1. LiBiHf$_{2}$O$_{6}$ (R3): HSE06@PBE computed lowest direct band-gap energy E$_{dir}$ 4.372 eV
2. AgCuI2 (P3m1): PBE0+D3(BJ)-ATM computed lowest direct band-gap energy E$_{dir}$ 3.159 eV